Computed values

At the DFT (r2SCAN) level, the (010) surface of Y5Si4 (space group P21/c) (ending in half a plane of Y over 2 Si, Si, Si, Y, 3 Y, 3 Y, Y, Si, Si, 2 Si and 2 Y) shows a work function of 3.65 eV.
According to DFT (r2SCAN), a (010) slab of orthorhombic Fe11Si (space group Cmmm, no. 65) (Fe3Si termination above 4 Fe) has a work function of 4.58 eV.
According to DFT (r2SCAN), a (110) slab of L12 Cu3Ag (CuAg termination above 2 Cu) has a work function of 4.34 eV.
At the DFT (r2SCAN) level, a (110) slab of orthorhombic Ba5Ti4MoO15 (space group Cmmm, no. 65) (O (out of TiO2) termination above O (out of BaO), MoO (out of MoO2), Ba (out of BaO) and TiO2) shows a work function of 3.29 eV.
At the DFT (r2SCAN) level, a (001) slab of orthorhombic diruthenium phosphide (Ru2P) (space group Pnma, no. 62) (Ru termination above P) shows a work function of 4.64 eV.
According to DFT (r2SCAN), a (001) slab of orthorhombic SmPtSn (space group Pnma, no. 62) (Sm termination above PtSn) has a work function of 3.14 eV.
According to DFT (r2SCAN), the (001) surface of Pt2CuAl (space group P4/mmm) (ending in 2 Pt over CuAl) has a work function of 5.40 eV.
According to DFT (r2SCAN), a (201) slab of tetragonal Ca2Au2Pb (space group P4/mbm, no. 127) (Au termination above Ca) has a work function of 3.10 eV.
At the DFT (r2SCAN) level, a (111) slab of orthorhombic TiNb4 (space group Fmmm, no. 69) (half a plane of Ti termination above Nb) shows a work function of 3.96 eV.
According to DFT (r2SCAN), a (211) slab of tetragonal BiCu2O4 (space group I41/a, no. 88) (Cu termination above O) has a work function of 5.31 eV.
At the DFT (r2SCAN) level, a (201) slab of monoclinic V2Se (space group C2/m, no. 12) (Se termination above V and V) shows a work function of 4.05 eV.
At the DFT (r2SCAN) level, a (101) slab of tetragonal MgMnPd6 (space group I4mm, no. 107) (Pd termination above Pd and Mn) shows a work function of 4.62 eV.
At the r²SCAN+rVV10 level, a (301) slab of tetragonal Ca8Sb5Te (space group I-4, no. 82) (Ca termination above Sb) shows a work function of 3.55 eV.
At the DFT (r2SCAN) level, a (100) slab of cubic Tb4FeGa12 (space group Im-3m, no. 229) (FeGa8 termination above Ga) shows a work function of 4.22 eV.
At the DFT (r2SCAN) level, the (001) surface of Nb3VO8 (space group Cm) (ending in 2 O over O) shows a work function of 2.97 eV.
At the DFT (r2SCAN) level, a (101) slab of orthorhombic CrFeCoGe (space group Imm2, no. 44) (half a plane of Fe termination above Cr) shows a work function of 3.84 eV.
According to DFT (r2SCAN), the (001) surface of Hf4AlSi4 (space group C2/m) (ending in HfSi over HfSi and HfSi) has a work function of 3.77 eV.
At the DFT (r2SCAN) level, the (101) surface of Fe2Al3 (space group I4/mmm) (ending in half a plane of Al over Fe) shows a work function of 4.21 eV.
At the DFT (r2SCAN) level, a (010) slab of orthorhombic ScPtZn (space group Cmcm, no. 63) (Pt termination above Sc) shows a work function of 3.84 eV.
According to DFT (r2SCAN), a (110) slab of tetragonal Ti3Ni4Sb4 (space group I-42m, no. 121) (Ni termination above Ti2Sb2) has a work function of 4.29 eV.
According to DFT (r2SCAN), a (110) slab of C16 Zr2Fe (half a plane of Zr termination above Zr) has a work function of 3.37 eV.
According to r²SCAN+rVV10, a (100) slab of tetragonal ThBi2 (space group P4/nmm, no. 129) (ThBi2 termination above ThBi2) has a work function of 4.29 eV.
At the DFT (r2SCAN) level, the (10-11) surface of V2CP MAX phase (space group P63/mmc) (ending in V over C) shows a work function of 3.38 eV.
According to DFT (r2SCAN), the (10-10) surface of Ti2InN (space group P63/mmc) (ending in Ti2In over Ti2In) has a work function of 3.85 eV.